compound	symmetry	case	functional	result
Zr-Nb-Au compound Zr₂NbAu	P4/mmm	-	r²SCAN	DOS within ~0.2 eV of E_F 0.973 states/eV per atom
Y₂LaNC₂	P3̄m1	biaxial ε_∥ = -2%, (0001) plane	r²SCAN	unit-cell edge length a 3.537 angstrom; c-axis length 9.223 angstrom; mass density 5.896 g/cm3; mean nearest-neighbor separation 2.528 angstrom; shortest Y–neighbor distance in the first coordination shell 2.472 angstrom; maximum distance from Y to its first-shell neighbors 2.550 angstrom